Relaxed structures from a DFT study of Ti(N(CH3)2)4 adsorbed on Si-terminated C54-TiSi2(111) precovered with 3.9 N(CH3)2 per nm²

They can include metastable forms and reference structures, such as a clean host or a free molecule. Learned potentials proposed many of the starting structures, and made any amorphous part.

A slab (C22H66N11Si64Ti33), relaxed in rev-vdW-DF2 with the first 40 atoms held:
196
Lattice="13.9682 0 0 -5.9337 13.0041 0 0 0 30" pbc="T T F"
Si 10.981 0.555 6
Si 1.509 2.181 6
Si 6.006 3.806 6
Si 10.502 5.432 6
Si 1.03 7.057 6
Si 5.526 8.683 6
Si -3.946 10.308 6
Si 0.551 11.934 6
Si 8.08 1.548 6.934
Si -1.392 3.174 6.934
Si 3.104 4.799 6.934
Si 7.601 6.425 6.934
Si -1.871 8.05 6.934
Si 2.625 9.676 6.934
Si 7.122 11.301 6.934
Si -2.35 12.927 6.934
Ti 13.449 0.798 7.256
Ti 3.977 2.423 7.256
Ti 8.473 4.049 7.256
Ti -0.999 5.674 7.256
Ti 3.498 7.3 7.256
Ti 7.994 8.925 7.256
Ti -1.478 10.551 7.256
Ti 3.019 12.176 7.256
Ti 6.051 0.165 8.19
Ti 10.548 1.791 8.19
Ti 1.076 3.416 8.19
Ti 5.572 5.042 8.19
Ti 10.068 6.667 8.19
Ti 0.597 8.293 8.19
Ti 5.093 9.918 8.19
Ti -4.379 11.544 8.19
Si 1.948 1.04 8.512
Si 6.445 2.666 8.512
Si 10.941 4.291 8.512
Si 1.469 5.917 8.512
Si 5.965 7.542 8.512
Si -3.506 9.168 8.512
Si 0.99 10.793 8.512
Si 5.486 12.419 8.512
Si 8.487 0.459 9.445
Si 12.988 2.072 9.448
Si 3.52 3.709 9.445
Si -1.435 6.942 9.439
Si 3.033 8.578 9.432
Si 7.508 10.206 9.426
Si -1.949 11.836 9.436
Si 8.028 5.326 9.452
Si 4.33 1.306 9.728
Si 8.84 2.924 9.734
Si -0.626 4.533 9.712
Si 3.862 6.178 9.715
Si 8.346 7.798 9.682
Si -1.125 9.423 9.735
Si 7.876 12.677 9.739
Si 3.384 11.049 9.754
Si 10.943 0.672 10.576
Si 1.47 2.315 10.594
Si 5.964 3.944 10.579
Si 10.427 5.504 10.556
Si 0.975 7.152 10.579
Si 5.415 8.768 10.606
Si -3.996 10.407 10.581
Si 0.531 12.053 10.568
Ti 6.808 1.546 11.133
Ti 11.315 3.151 11.122
Ti 1.859 4.797 11.12
Ti 6.347 6.424 11.097
Ti -3.127 7.995 11.075
Ti 1.353 9.636 11.099
Ti 5.844 11.259 11.126
Ti -3.629 12.903 11.111
Ti 7.821 8.97 11.834
Ti -1.034 5.729 11.87
Ti 3.374 7.361 11.896
Ti 13.387 0.833 12.027
Ti 3.925 2.498 12.001
Ti 8.416 4.151 11.954
Ti -1.621 10.54 12.026
Ti 2.906 12.218 12.023
Si 4.776 0.068 12.116
Si 8.343 11.439 12.145
Si 9.296 1.753 12.176
Si -0.146 3.38 12.212
Si 4.334 5.043 12.209
Si 8.763 6.672 12.171
Si -0.634 8.184 12.159
Si 3.82 9.824 12.215
Si 11.025 0.133 12.921
Si 1.624 1.732 12.948
Si 6.122 3.426 12.928
Si 10.662 5.344 12.929
Si -3.972 9.72 12.906
Si 0.551 11.429 12.9
Si 1.155 6.818 13.194
Si 5.708 8.722 13.27
H 6.367 6.076 14.031
N 12.306 0.634 14.11
N 2.894 2.413 14.082
N 7.342 4.182 14.055
N -2.711 10.157 14.133
N 1.784 11.938 14.116
H 1.916 4.3 14.178
H 7.001 0.912 14.287
H 11.672 2.658 14.258
H -2.187 8.111 14.394
H -3.428 12.122 14.401
H 3.996 0.655 14.536
H 2.321 9.916 14.47
H 6.866 11.602 14.491
H 8.492 2.482 14.598
C 6.924 5.428 14.717
C 2.531 3.643 14.802
C 7.426 0.122 14.921
C 12.081 1.861 14.894
H -1.054 6.079 14.871
N 0.99 6.577 14.929
H 7.975 8.703 14.902
C 3.615 1.55 15.034
N 5.873 8.755 15.027
C -2.201 9.05 14.965
C 2.268 10.872 15.009
C -2.985 11.312 14.994
C 6.841 12.568 15.014
C 8.055 3.372 15.059
H 3.45 4.185 15.086
H 7.816 5.972 15.071
H -0.93 2.213 15.32
H 3.043 6.817 15.266
H -1.171 9.272 15.297
H 8.357 0.489 15.385
H 4.481 2.111 15.43
H 3.276 11.13 15.376
H 7.86 12.803 15.37
H 8.875 3.976 15.482
H 3.835 8.786 15.49
H -2.045 11.665 15.452
H 6.273 5.204 15.586
C -0.221 6.147 15.589
H 11.375 1.664 15.724
H 1.967 3.395 15.723
C 7.18 8.802 15.658
H 0.773 12.889 15.73
C 2.109 6.713 15.836
H -3.687 11.04 15.807
H 2.967 1.26 15.885
H 7.387 3.077 15.892
H -2.844 8.912 15.856
H 1.591 10.752 15.878
H 6.17 12.481 15.892
H -0.091 5.144 16.047
C 4.803 8.792 15.997
H 11.017 4.549 16.09
H 7.335 9.758 16.2
H 9.791 6.65 16.366
H -0.513 6.845 16.402
H 7.294 7.983 16.394
H 2.202 5.826 16.494
H 1.999 7.597 16.498
H 4.865 9.703 16.629
H 4.843 7.919 16.681
C 11.065 4.451 17.196
H 9.186 1.048 17.419
H 11.061 3.377 17.436
H -1.924 4.863 17.514
C 9.911 6.533 17.465
H 6.657 1.616 17.595
H 6.862 5.167 17.707
H -3.123 7.067 17.74
N 9.967 5.137 17.848
H 9.072 7.042 17.962
H 6.464 6.745 18.431
C 9.211 1.409 18.469
C 6.888 2.015 18.606
C 6.531 5.657 18.641
H 10.238 1.745 18.684
N 8.257 2.474 18.712
H 6.183 2.833 18.814
H 5.503 5.297 18.858
H 9.011 0.532 19.119
Ti 8.895 4.245 19.182
H 6.678 1.196 19.326
N 7.452 5.369 19.722
H -2.49 5.481 20.147
N 10.057 4.031 20.695
C 11.289 4.751 20.946
H 7.064 7.109 20.867
H -1.809 4.064 21.002
C 7.098 6.005 20.97
H 6.097 5.682 21.321
H 8.861 2.489 21.493
C 9.784 3.041 21.722
H 7.834 5.754 21.744
H 10.612 2.307 21.81
H 11.25 5.298 21.91
H 9.663 3.513 22.718

A slab (C22H66N11Si64Ti33), relaxed in rev-vdW-DF2 with the first 40 atoms held:
196
Lattice="13.9682 0 0 -5.9337 13.0041 0 0 0 30" pbc="T T F"
Si 10.981 0.555 6
Si 1.509 2.181 6
Si 6.006 3.806 6
Si 10.502 5.432 6
Si 1.03 7.057 6
Si 5.526 8.683 6
Si -3.946 10.308 6
Si 0.551 11.934 6
Si 8.08 1.548 6.934
Si -1.392 3.174 6.934
Si 3.104 4.799 6.934
Si 7.601 6.425 6.934
Si -1.871 8.05 6.934
Si 2.625 9.676 6.934
Si 7.122 11.301 6.934
Si -2.35 12.927 6.934
Ti 13.449 0.798 7.256
Ti 3.977 2.423 7.256
Ti 8.473 4.049 7.256
Ti -0.999 5.674 7.256
Ti 3.498 7.3 7.256
Ti 7.994 8.925 7.256
Ti -1.478 10.551 7.256
Ti 3.019 12.176 7.256
Ti 6.051 0.165 8.19
Ti 10.548 1.791 8.19
Ti 1.076 3.416 8.19
Ti 5.572 5.042 8.19
Ti 10.068 6.667 8.19
Ti 0.597 8.293 8.19
Ti 5.093 9.918 8.19
Ti -4.379 11.544 8.19
Si 1.948 1.04 8.512
Si 6.445 2.666 8.512
Si 10.941 4.291 8.512
Si 1.469 5.917 8.512
Si 5.965 7.542 8.512
Si -3.506 9.168 8.512
Si 0.99 10.793 8.512
Si 5.486 12.419 8.512
Si 8.487 0.459 9.445
Si 12.988 2.072 9.448
Si 3.521 3.709 9.445
Si -1.435 6.942 9.439
Si 3.033 8.578 9.432
Si 7.508 10.206 9.426
Si -1.949 11.836 9.436
Si 8.028 5.326 9.452
Si 4.33 1.306 9.728
Si 8.839 2.924 9.733
Si -0.626 4.533 9.712
Si 3.862 6.178 9.715
Si 8.346 7.797 9.681
Si -1.125 9.423 9.735
Si 7.875 12.677 9.739
Si 3.384 11.048 9.754
Si 10.943 0.672 10.576
Si 1.47 2.314 10.594
Si 5.963 3.945 10.579
Si 10.427 5.504 10.555
Si 0.975 7.152 10.58
Si 5.415 8.768 10.606
Si -3.996 10.407 10.58
Si 0.53 12.053 10.568
Ti 6.808 1.546 11.133
Ti 11.315 3.151 11.122
Ti 1.859 4.797 11.12
Ti 6.346 6.424 11.096
Ti -3.127 7.995 11.074
Ti 1.352 9.636 11.098
Ti 5.844 11.259 11.127
Ti -3.629 12.903 11.111
Ti 7.822 8.97 11.833
Ti -1.034 5.729 11.869
Ti 3.374 7.361 11.896
Ti 13.387 0.833 12.027
Ti 3.925 2.498 12.001
Ti 8.415 4.151 11.953
Ti -1.621 10.54 12.026
Ti 2.905 12.218 12.022
Si 4.776 0.068 12.117
Si 8.344 11.44 12.146
Si 9.295 1.754 12.175
Si -0.146 3.38 12.213
Si 4.333 5.043 12.208
Si 8.764 6.672 12.171
Si -0.634 8.184 12.16
Si 3.818 9.825 12.214
Si 11.024 0.137 12.921
Si 1.624 1.733 12.948
Si 6.122 3.424 12.928
Si 10.662 5.343 12.929
Si -3.971 9.722 12.905
Si 0.552 11.43 12.901
Si 1.153 6.816 13.194
Si 5.707 8.724 13.268
H 6.364 6.079 14.022
N 12.305 0.635 14.111
N 2.894 2.412 14.082
N 7.34 4.185 14.053
N -2.712 10.154 14.135
N 1.785 11.941 14.115
H 1.919 4.301 14.178
H 7.004 0.915 14.285
H 11.676 2.66 14.261
H -2.192 8.106 14.391
H -3.428 12.118 14.407
H 3.993 0.652 14.537
H 2.325 9.92 14.471
H 6.855 11.6 14.491
H 8.493 2.488 14.599
C 6.919 5.432 14.712
C 2.533 3.642 14.803
C 7.429 0.126 14.918
C 12.082 1.861 14.896
H -1.056 6.072 14.871
N 0.988 6.572 14.93
H 7.975 8.703 14.9
C 3.614 1.549 15.034
N 5.873 8.757 15.024
C -2.204 9.043 14.964
C 2.271 10.876 15.009
C -2.984 11.308 14.998
C 6.834 12.566 15.015
C 8.058 3.38 15.058
H 3.452 4.183 15.088
H 7.809 5.977 15.069
H -0.928 2.209 15.323
H 3.04 6.816 15.268
H -1.174 9.262 15.296
H 8.361 0.492 15.381
H 4.482 2.108 15.43
H 3.279 11.136 15.374
H 7.855 12.795 15.37
H 8.88 3.986 15.474
H 3.835 8.785 15.486
H -2.043 11.66 15.455
H 6.263 5.209 15.577
C -0.224 6.141 15.589
H 11.375 1.665 15.725
H 1.967 3.395 15.723
C 7.18 8.806 15.655
H 0.777 12.893 15.73
C 2.106 6.711 15.838
H -3.684 11.034 15.812
H 2.966 1.26 15.886
H 7.394 3.087 15.895
H -2.847 8.905 15.855
H 1.595 10.757 15.879
H 6.163 12.481 15.892
H -0.093 5.137 16.046
C 4.803 8.797 15.994
H 11.032 4.521 16.139
H 7.336 9.767 16.191
H 9.774 6.612 16.394
H -0.517 6.838 16.402
H 7.294 7.992 16.397
H 2.2 5.824 16.496
H 1.994 7.595 16.5
H 4.862 9.712 16.62
H 4.845 7.927 16.683
C 11.074 4.435 17.246
H 9.219 1.007 17.421
H 11.092 3.363 17.498
C 9.884 6.5 17.495
H 6.676 1.56 17.553
H -1.925 4.87 17.567
H 6.867 5.098 17.677
H -3.159 7.048 17.778
N 9.958 5.106 17.883
H 9.034 6.999 17.982
H 6.43 6.67 18.392
C 9.221 1.367 18.472
C 6.891 1.952 18.57
C 6.504 5.582 18.602
H 10.242 1.711 18.706
N 8.254 2.423 18.698
H 6.175 2.761 18.776
H 5.475 5.209 18.789
H 9.016 0.486 19.117
Ti 8.866 4.198 19.192
H 6.679 1.125 19.281
N 7.399 5.302 19.707
H 11.405 5.464 20.233
N 9.992 3.987 20.733
C 7.002 5.925 20.948
H 6.957 7.029 20.851
C 11.204 4.728 21.023
H 12.083 4.054 21.104
H 5.996 5.587 21.27
H 8.797 2.424 21.49
C 9.707 2.986 21.745
H 7.721 5.678 21.741
H 10.542 2.262 21.849
H 11.126 5.27 21.988
H 9.556 3.45 22.741

A slab (C22H66N11Si64Ti33), relaxed in rev-vdW-DF2 with the first 40 atoms held:
196
Lattice="13.9682 0 0 -5.9337 13.0041 0 0 0 30" pbc="T T F"
Si 10.981 0.555 6
Si 1.509 2.181 6
Si 6.006 3.806 6
Si 10.502 5.432 6
Si 1.03 7.057 6
Si 5.526 8.683 6
Si -3.946 10.308 6
Si 0.551 11.934 6
Si 8.08 1.548 6.934
Si -1.392 3.174 6.934
Si 3.104 4.799 6.934
Si 7.601 6.425 6.934
Si -1.871 8.05 6.934
Si 2.625 9.676 6.934
Si 7.122 11.301 6.934
Si -2.35 12.927 6.934
Ti 13.449 0.798 7.256
Ti 3.977 2.423 7.256
Ti 8.473 4.049 7.256
Ti -0.999 5.674 7.256
Ti 3.498 7.3 7.256
Ti 7.994 8.925 7.256
Ti -1.478 10.551 7.256
Ti 3.019 12.176 7.256
Ti 6.051 0.165 8.19
Ti 10.548 1.791 8.19
Ti 1.076 3.416 8.19
Ti 5.572 5.042 8.19
Ti 10.068 6.667 8.19
Ti 0.597 8.293 8.19
Ti 5.093 9.918 8.19
Ti -4.379 11.544 8.19
Si 1.948 1.04 8.512
Si 6.445 2.666 8.512
Si 10.941 4.291 8.512
Si 1.469 5.917 8.512
Si 5.965 7.542 8.512
Si -3.506 9.168 8.512
Si 0.99 10.793 8.512
Si 5.486 12.419 8.512
Si 8.487 0.458 9.445
Si 12.988 2.073 9.447
Si 3.52 3.709 9.445
Si -1.435 6.943 9.439
Si 3.032 8.578 9.434
Si 7.508 10.206 9.425
Si -1.948 11.836 9.436
Si 8.028 5.327 9.451
Si 4.331 1.306 9.729
Si 8.838 2.923 9.73
Si -0.626 4.533 9.711
Si 3.862 6.178 9.717
Si 8.345 7.798 9.681
Si -1.124 9.423 9.737
Si 7.875 12.678 9.736
Si 3.385 11.048 9.757
Si 10.946 0.672 10.578
Si 1.469 2.315 10.593
Si 5.962 3.943 10.579
Si 10.427 5.504 10.552
Si 0.975 7.152 10.582
Si 5.415 8.766 10.609
Si -3.992 10.407 10.579
Si 0.53 12.052 10.571
Ti 6.809 1.545 11.136
Ti 11.314 3.152 11.118
Ti 1.859 4.796 11.121
Ti 6.347 6.422 11.096
Ti -3.127 7.995 11.074
Ti 1.353 9.637 11.103
Ti 5.843 11.258 11.123
Ti -3.628 12.903 11.112
Ti 7.82 8.97 11.834
Ti 8.415 4.15 11.945
Ti -1.036 5.729 11.868
Ti 3.37 7.358 11.901
Ti 13.385 0.836 12.022
Ti 3.926 2.497 12.003
Ti -1.619 10.539 12.029
Ti 2.906 12.216 12.027
Si 4.777 0.069 12.12
Si 8.343 11.44 12.136
Si 9.3 1.75 12.17
Si -0.147 3.381 12.212
Si 4.335 5.043 12.213
Si 8.763 6.672 12.164
Si -0.634 8.183 12.162
Si 3.823 9.821 12.219
Si 11.027 0.124 12.923
Si 1.623 1.732 12.946
Si 6.124 3.43 12.931
Si 10.66 5.343 12.924
Si -3.974 9.723 12.904
Si 0.554 11.437 12.909
Si 1.146 6.81 13.203
Si 5.714 8.725 13.278
N 7.359 4.186 14.045
N 12.312 0.635 14.102
N 2.892 2.409 14.084
H 6.329 6.05 14.071
N -2.719 10.148 14.139
N 1.787 11.929 14.133
H 1.916 4.297 14.181
H 7.014 0.904 14.325
H 11.657 2.651 14.267
H -2.193 8.101 14.384
H -3.434 12.111 14.413
H 3.985 0.645 14.537
H 2.31 9.9 14.466
H 6.918 11.61 14.457
H 8.464 2.451 14.566
C 6.968 5.436 14.716
C 2.527 3.637 14.806
C 7.443 0.109 14.949
C 12.076 1.855 14.898
H -1.08 6.064 14.863
N 0.966 6.557 14.936
H 7.978 8.741 14.915
C 3.607 1.542 15.035
C 8.105 3.377 15.022
H 7.873 6.017 14.966
N 5.876 8.753 15.035
C -2.218 9.032 14.966
C 2.273 10.852 15.012
C -2.992 11.3 15.004
C 6.877 12.57 14.991
H 3.445 4.178 15.095
H -0.935 2.214 15.317
H 3.016 6.793 15.29
H -1.194 9.253 15.315
H 7.895 12.823 15.339
H 8.38 0.469 15.409
H 4.476 2.099 15.433
H 8.988 3.947 15.36
H 3.288 11.098 15.368
H 3.836 8.746 15.491
H -2.052 11.651 15.464
C -0.255 6.137 15.589
H 11.377 1.651 15.733
H 1.958 3.388 15.723
H 6.418 5.215 15.653
C 7.18 8.81 15.671
H -2.874 8.88 15.846
H -3.695 11.026 15.815
H 0.794 12.873 15.762
H 2.957 1.254 15.885
H 7.479 3.15 15.905
C 2.076 6.696 15.853
H 1.605 10.733 15.889
H 6.219 12.457 15.872
C 4.802 8.759 16.003
H -0.133 5.139 16.059
H 7.315 9.759 16.231
H 10.941 4.646 16.342
H -0.551 6.846 16.39
H 7.308 7.98 16.395
H 2.161 5.812 16.515
H 1.963 7.584 16.509
H 4.848 9.661 16.649
H 4.854 7.876 16.672
H 8.755 5.537 17.123
H 4.56 12.474 17.285
H 11.88 3.606 17.448
C 11.174 4.449 17.411
H 7.798 1.779 17.605
H 12.636 0.833 17.846
H -2.271 5.35 17.795
H 6.334 2.58 18.236
N 9.982 4.162 18.185
C 9.042 5.267 18.159
H 3.116 12.798 18.28
C 4.216 12.771 18.298
C 7.142 1.86 18.489
H 6.666 0.867 18.637
H 9.478 6.18 18.617
N 10.694 1.045 18.703
H 8.127 5.013 18.715
C 12.141 1.019 18.82
H 4.522 11.958 18.99
H 12.519 1.979 19.208
Ti 9.756 2.623 19.321
H 12.478 0.221 19.515
N 7.899 2.276 19.651
H 6.283 3.152 20.71
H 10.75 5.222 20.65
C 7.09 2.402 20.843
N 10.511 3.165 20.998
H 6.598 1.442 21.105
C 10.946 4.475 21.43
H 10.435 1.152 21.628
H 7.71 2.715 21.693
H -1.936 4.49 21.658
C 10.761 2.138 21.994
H 11.838 2.068 22.251
H 10.421 4.793 22.354
H 10.212 2.345 22.936

A slab (C22H66N11Si64Ti33), relaxed in rev-vdW-DF2 with the first 40 atoms held:
196
Lattice="13.9682 0 0 -5.9337 13.0041 0 0 0 30" pbc="T T F"
Si 10.981 0.555 6
Si 1.509 2.181 6
Si 6.006 3.806 6
Si 10.502 5.432 6
Si 1.03 7.057 6
Si 5.526 8.683 6
Si -3.946 10.308 6
Si 0.551 11.934 6
Si 8.08 1.548 6.934
Si -1.392 3.174 6.934
Si 3.104 4.799 6.934
Si 7.601 6.425 6.934
Si -1.871 8.05 6.934
Si 2.625 9.676 6.934
Si 7.122 11.301 6.934
Si -2.35 12.927 6.934
Ti 13.449 0.798 7.256
Ti 3.977 2.423 7.256
Ti 8.473 4.049 7.256
Ti -0.999 5.674 7.256
Ti 3.498 7.3 7.256
Ti 7.994 8.925 7.256
Ti -1.478 10.551 7.256
Ti 3.019 12.176 7.256
Ti 6.051 0.165 8.19
Ti 10.548 1.791 8.19
Ti 1.076 3.416 8.19
Ti 5.572 5.042 8.19
Ti 10.068 6.667 8.19
Ti 0.597 8.293 8.19
Ti 5.093 9.918 8.19
Ti -4.379 11.544 8.19
Si 1.948 1.04 8.512
Si 6.445 2.666 8.512
Si 10.941 4.291 8.512
Si 1.469 5.917 8.512
Si 5.965 7.542 8.512
Si -3.506 9.168 8.512
Si 0.99 10.793 8.512
Si 5.486 12.419 8.512
Si 8.487 0.458 9.444
Si 12.988 2.071 9.448
Si 3.519 3.711 9.447
Si -1.433 6.946 9.439
Si 3.034 8.579 9.434
Si 7.512 10.208 9.428
Si -1.95 11.84 9.437
Si 8.023 5.331 9.452
Si 4.335 1.307 9.735
Si 8.836 2.925 9.726
Si -0.629 4.533 9.704
Si 3.862 6.179 9.723
Si 8.347 7.802 9.689
Si -1.126 9.426 9.733
Si 7.88 12.676 9.743
Si 3.382 11.048 9.751
Si 10.416 5.5 10.548
Si 10.95 0.667 10.575
Si 1.476 2.312 10.588
Si 5.967 3.946 10.586
Si 0.982 7.144 10.577
Si 5.424 8.775 10.583
Si -3.99 10.409 10.595
Si 0.529 12.046 10.584
Ti 6.811 1.543 11.124
Ti 11.309 3.149 11.118
Ti 1.851 4.791 11.132
Ti 6.34 6.431 11.104
Ti -3.137 7.99 11.062
Ti 1.346 9.629 11.095
Ti 5.846 11.258 11.133
Ti -3.623 12.908 11.121
Ti 7.813 8.979 11.847
Ti 8.412 4.149 11.944
Ti -1.033 5.723 11.86
Ti 3.371 7.358 11.912
Ti 13.393 0.832 12.027
Ti 3.932 2.494 12.011
Ti -1.614 10.539 12.032
Ti 2.916 12.212 12.028
Si 4.798 0.064 12.134
Si -0.658 8.179 12.127
Si 9.296 1.748 12.159
Si -0.155 3.371 12.185
Si 4.346 5.034 12.205
Si 8.752 6.676 12.176
Si 3.819 9.818 12.177
Si 8.356 11.44 12.155
Si 11.031 0.147 12.924
Si 1.622 1.764 12.95
Si 6.138 3.39 12.94
Si 10.657 5.358 12.916
Si -3.967 9.687 12.921
Si 0.583 11.396 12.926
Si 1.116 6.82 13.217
Si 5.662 8.537 13.203
N 12.309 0.657 14.114
N 2.884 2.45 14.091
N 7.38 4.13 14.058
H 6.287 5.952 14.118
N -2.686 10.144 14.122
N 1.841 11.903 14.132
H 11.677 2.682 14.248
H 1.923 4.347 14.152
H 7.013 0.857 14.347
H -2.121 8.106 14.398
H 2.485 9.904 14.444
H -3.4 12.112 14.372
H 6.875 11.63 14.504
H 3.96 0.683 14.566
H 8.517 2.408 14.55
H -0.728 5.163 14.655
C 6.977 5.371 14.74
C 2.524 3.694 14.794
C 12.095 1.893 14.888
H 7.865 5.993 14.942
N 0.778 6.609 14.943
C 7.464 0.067 14.962
C 8.15 3.324 15.02
N 5.734 8.412 14.957
C -2.152 9.049 14.961
C 2.388 10.845 15.002
C -2.961 11.307 14.973
C 6.847 12.597 15.024
C 3.581 1.583 15.056
H 3.44 4.24 15.08
H 3.926 7.38 15.117
H 7.666 9.232 15.052
H -0.91 2.246 15.296
H 9.026 3.907 15.349
H -1.125 9.298 15.283
H 8.39 0.447 15.425
H 3.391 11.14 15.361
H -2.021 11.661 15.432
H 7.867 12.835 15.376
H 4.448 2.135 15.464
C -0.28 5.766 15.46
H 2.068 8.147 15.537
H 11.401 1.708 15.732
H 1.946 3.463 15.71
H 6.479 5.133 15.7
C 6.878 8.859 15.726
C 4.693 7.825 15.767
H -3.666 11.044 15.786
H 0.823 12.802 15.773
H 2.918 1.301 15.898
H 7.539 3.071 15.911
H -1.09 6.362 15.933
H -2.782 8.905 15.859
H 1.727 10.679 15.875
H 6.178 12.512 15.903
H 10.207 6.235 15.952
C 1.363 7.435 15.975
H 0.107 5.069 16.233
H 7.304 8.032 16.33
H 5.095 7.02 16.416
H 4.21 8.57 16.434
H 6.603 9.672 16.429
H 0.581 8.018 16.507
H 11.567 4.337 16.707
H 1.902 6.835 16.739
C 9.838 6.342 16.996
H 8.889 5.77 17.067
H 9.601 7.405 17.157
C 11.175 4.488 17.735
H 10.301 3.812 17.847
H -1.302 10.142 17.826
H -3.846 10.07 17.862
N 10.807 5.871 17.963
H -0.191 6.637 18.308
H 11.946 4.167 18.451
C -1.333 9.658 18.826
H -0.421 9.053 18.933
C -3.735 9.625 18.873
N -2.519 8.844 18.992
H 0.507 5.23 19.144
H 9.345 9 19.062
C 0.114 6.257 19.297
Ti -2.62 6.96 19.453
H -3.754 10.465 19.599
H -1.288 10.473 19.579
H 0.956 6.886 19.651
H 8.836 5.198 19.838
N -1.006 6.273 20.217
C 8.797 5.856 20.717
H 7.841 6.419 20.688
N 9.938 6.745 20.732
H -0.348 4.681 21.451
C -0.689 5.735 21.52
H 8.766 5.219 21.625
H -3.17 8.327 21.832
C 9.933 7.645 21.87
H 9.014 8.267 21.897
H 0.124 6.307 22.011
H -1.574 5.763 22.171
H 9.982 7.091 22.829

A slab (C22H66N11Si64Ti33), relaxed in rev-vdW-DF2 with the first 40 atoms held:
196
Lattice="13.9682 0 0 -5.9337 13.0041 0 0 0 30" pbc="T T F"
Si 10.981 0.555 6
Si 1.509 2.181 6
Si 6.006 3.806 6
Si 10.502 5.432 6
Si 1.03 7.057 6
Si 5.526 8.683 6
Si -3.946 10.308 6
Si 0.551 11.934 6
Si 8.08 1.548 6.934
Si -1.392 3.174 6.934
Si 3.104 4.799 6.934
Si 7.601 6.425 6.934
Si -1.871 8.05 6.934
Si 2.625 9.676 6.934
Si 7.122 11.301 6.934
Si -2.35 12.927 6.934
Ti 13.449 0.798 7.256
Ti 3.977 2.423 7.256
Ti 8.473 4.049 7.256
Ti -0.999 5.674 7.256
Ti 3.498 7.3 7.256
Ti 7.994 8.925 7.256
Ti -1.478 10.551 7.256
Ti 3.019 12.176 7.256
Ti 6.051 0.165 8.19
Ti 10.548 1.791 8.19
Ti 1.076 3.416 8.19
Ti 5.572 5.042 8.19
Ti 10.068 6.667 8.19
Ti 0.597 8.293 8.19
Ti 5.093 9.918 8.19
Ti -4.379 11.544 8.19
Si 1.948 1.04 8.512
Si 6.445 2.666 8.512
Si 10.941 4.291 8.512
Si 1.469 5.917 8.512
Si 5.965 7.542 8.512
Si -3.506 9.168 8.512
Si 0.99 10.793 8.512
Si 5.486 12.419 8.512
Si 8.503 0.428 9.427
Si 7.534 10.191 9.449
Si -1.945 11.846 9.438
Si 13.007 2.077 9.454
Si 3.542 3.703 9.454
Si 8.001 5.313 9.451
Si -1.478 6.974 9.452
Si 3.046 8.574 9.466
Si 4.347 1.329 9.72
Si 8.817 2.921 9.721
Si -0.651 4.544 9.703
Si 3.867 6.171 9.733
Si 8.355 7.793 9.697
Si -1.113 9.438 9.741
Si 3.403 11.035 9.743
Si 7.888 12.653 9.728
Si 0.919 7.147 10.479
Si 10.936 0.665 10.573
Si 1.469 2.278 10.609
Si 10.436 5.547 10.57
Si 5.45 8.799 10.633
Si -4.019 10.435 10.584
Si 0.471 12.007 10.563
Si 5.945 3.87 10.78
Ti 6.852 1.456 11.046
Ti 11.303 3.161 11.112
Ti 1.841 4.775 11.089
Ti 6.328 6.422 11.075
Ti -3.16 8.036 11.122
Ti -3.609 12.912 11.109
Ti 1.372 9.606 11.236
Ti 5.898 11.287 11.166
Ti 13.401 0.856 11.883
Ti -1.038 5.8 11.885
Ti 7.913 8.975 11.884
Ti -1.638 10.673 11.897
Ti 2.84 12.204 11.9
Ti 3.848 2.475 11.99
Ti 8.342 4.07 11.985
Ti 3.495 7.342 11.957
Si -0.222 3.361 12.107
Si 4.838 0.139 12.168
Si 9.359 1.666 12.171
Si 8.829 6.593 12.153
Si 4.391 4.997 12.3
Si 3.891 9.884 12.281
Si 8.4 11.474 12.262
Si -0.868 8.393 12.389
Si 1.072 7.192 12.794
Si 10.595 4.994 13.048
Si 11.036 0.075 13.066
Si -3.779 9.967 13.092
Si 0.541 11.603 13.093
Si 1.518 2.143 13.304
Si 5.78 8.853 13.354
Si 5.33 3.4 13.96
N 7.186 3.834 13.966
H 1.428 4.845 13.988
N 2.28 6.78 14.05
H -0.983 6.02 14.149
H -2.521 12.335 14.247
H 7.612 1.787 14.342
H 6.679 5.867 14.276
H -0.736 4.271 14.463
C 2.061 5.458 14.642
H 8.373 5.482 14.621
H -2.94 7.59 14.622
H 2.939 8.683 14.608
H 8.948 2.895 14.719
N 11.22 4.985 14.713
C 7.345 5.108 14.708
H 12.922 1.949 14.786
C 7.856 2.773 14.761
H 3.003 4.918 14.78
C -1.312 5.157 14.78
H 7.546 12.702 14.807
N 5.42 12.893 14.784
H 9.285 7.674 14.88
N -3.69 9.552 14.937
H 6.663 11.173 14.896
N 1.028 2.332 15.016
C 2.846 7.684 15.038
H 1.062 9.397 14.954
N 0.303 11.347 14.976
H 2.06 0.02 15.148
N 5.735 8.967 15.147
H 2.301 10.673 15.1
H 5.931 0.414 15.169
H 3.684 0.774 15.231
C 10.251 8.106 15.199
C 6.644 12.223 15.22
C -2.789 12.816 15.228
H 3.853 7.352 15.314
H -0.917 7.761 15.334
H 8.214 9.774 15.344
Ti -1.745 10.544 15.307
H 4.306 10.502 15.262
H 9.615 0.873 15.393
C 1.291 10.362 15.42
H 7.259 7.546 15.457
H -4.81 11.263 15.512
C -0.296 2.132 15.571
H 1.559 5.571 15.622
H 4.814 5.76 15.616
H 1.646 12.88 15.569
H 2.94 2.88 15.674
N 4.985 3.668 15.709
C 9.177 10.182 15.685
C 0.575 12.621 15.655
C 10.502 0.402 15.837
H 7.545 2.813 15.822
H 7.116 4.972 15.777
H -0.986 5.415 15.803
C 4.839 9.801 15.919
C 10.641 4.533 15.968
H 9.549 4.601 15.951
H 2.227 7.718 15.957
C 6.518 8.12 16.026
C 1.946 2.665 16.08
H -0.605 3.018 16.158
H 10.913 3.488 16.214
H -0.303 1.28 16.276
H 5.146 1.646 16.31
H -3.572 7.915 16.277
N -2.458 11.94 16.326
H 6.72 12.252 16.32
C 4.787 4.952 16.352
C -0.807 7.978 16.407
H 11.019 1.162 16.456
H 4.105 9.209 16.502
H 1.283 10.249 16.517
H 4.224 12.603 16.518
H 1.592 3.557 16.637
H 5.877 7.413 16.587
C 5.112 2.651 16.736
H 0.248 7.771 16.681
N -1.159 9.351 16.689
H 5.41 10.396 16.657
H 0.306 12.565 16.725
H 2.02 1.846 16.823
H 10.997 5.171 16.801
H 7.058 8.722 16.784
H 9.295 9.993 16.768
H 3.813 4.989 16.884
H -1.441 7.265 16.972
H 5.573 5.153 17.112
H 4.255 2.69 17.438
H 6.028 2.794 17.35
H -4.059 12.566 17.537
C -2.982 12.318 17.614
H 3.463 0.211 18.017
C -0.853 9.694 18.064
H -0.926 10.774 18.234
H 0.178 9.382 18.327
H -2.873 11.502 18.339
H -1.533 9.178 18.774
